crystal, case, theory, remark, NQCC C_Q for ¹⁷O [MHz]
low-density amorphous structure of InGaZnO₄ at 5.53 grams per cubic centimetre, "O atom (bonded to 3 In and 1 Zn; 2.70 Å from the defect) at an O vacancy holding one H (charge -1; as H on metal; the missing O was bonded to 4 In; nearest metals In at 1.9 Å, In at 2.0 Å, In at 2.5 Å, In at 2.7 Å and Ga at 3.6 Å)", HSE06 on r²SCAN geometries, "such values missed their lab check; a learned potential made the glass; metals trap two of the electrons, and in HSE06 such forms are almost never as stable as charge +1; includes a lasting rearrangement of the glass", 0.76